Calculated properties

crystal & case & theory & remark & result \\
\hline
hydroxyl-covered monoclinic HfO2(-111) with OH densities of 2.3 nm⁻² (terminal) and 2.3 nm⁻² (bridging) & C atom (in C8H24N4Ta; bonded to 3 H and N; one of 8 alike) of the adsorbed product of the step O-H* + Ta(NMe2)5 → O-Ta(NMe2)4* + HNMe2, at a coverage of 0.76/nm² & r²SCAN+rVV10 & the product may have lower forms & minimum bond distance r_min(C–H) 1.09 Å; longest C–H bond length 1.10 Å; d(C–N) 1.45 Å; height h above the top non-H atom of the adsorbate-free slab 2.8 Å \\
clean NiSi(010) slab (Miller indices referred to the Pnma cell with b shortest) & C atom (bonded to 3 H and Al; one of 2 alike) of intact adsorbed AlHMe2, at a coverage of 0.89/nm² & r²SCAN+rVV10 & the thin slab distorts; the surface is metastable, as it has a lower form; partly dissociated, with a bond stretched by over 18%; at best metastable, as a reacted form is lower & minimum bond distance r_min(C–H) 1.09 Å; longest C–H bond length 1.10 Å; d(C–Al) 1.96 Å; height h above the top non-H atom of the adsorbate-free slab 3.3 Å \\
pristine AlN(10-10) & C atom (in C6H18N3Ti; bonded to 3 H and N; C-N 1.46 Å) of the adsorbed product of the step Ti(NMe2)4 → Ti(NMe2)3* + NMe2*, at a coverage of 1.08/nm² & r²SCAN+rVV10 & the product may have lower forms & minimum bond distance r_min(C–H) 1.08 Å; longest C–H bond length 1.10 Å; height h above the top non-H atom of the adsorbate-free slab 2.7 Å \\